{"compound": "NaLi2CeBr6", "space_group": "R3", "method": "r2SCAN+U shifted to the HSE06 gap", "threshold energy for direct absorption of 1 per micrometer [eV]": 6.14, "calculated absorption threshold measured from the band-gap energy [eV]": 1.32, "threshold energy for direct absorption of 10 per micrometer [eV]": 6.40, "direct absorption coefficient at 589 nm [per μm]": 0.00, "ideal PCE at 0.5 μm absorber thickness (direct transitions only) [%]": 0.0}
{"compound": "C12H10N2O3", "space_group": "P-1", "method": "r2SCAN+rVV10 shifted to the HSE06 gap", "threshold energy for direct absorption of 1 per micrometer [eV]": 3.09, "calculated absorption threshold measured from the band-gap energy [eV]": 0.13, "threshold energy for direct absorption of 10 per micrometer [eV]": 3.97, "direct absorption coefficient at 589 nm [per μm]": 0.00, "ideal PCE at 0.5 μm absorber thickness (direct transitions only) [%]": 3.0}
{"compound": "C14H15NO5", "space_group": "P1", "method": "r2SCAN+rVV10 shifted to the HSE06 gap", "threshold energy for direct absorption of 1 per micrometer [eV]": 3.67, "calculated absorption threshold measured from the band-gap energy [eV]": 0.00, "threshold energy for direct absorption of 10 per micrometer [eV]": 3.68, "direct absorption coefficient at 589 nm [per μm]": 0.00, "ideal PCE at 0.5 μm absorber thickness (direct transitions only) [%]": 0.6}
{"compound": "Na4HgI4", "space_group": "I4/m", "method": "r2SCAN+rVV10 shifted to the HSE06 gap", "threshold energy for direct absorption of 1 per micrometer [eV]": 4.59, "calculated absorption threshold measured from the band-gap energy [eV]": 0.01, "threshold energy for direct absorption of 10 per micrometer [eV]": 4.78, "direct absorption coefficient at 589 nm [per μm]": 0.00, "ideal PCE at 0.5 μm absorber thickness (direct transitions only) [%]": 0.0}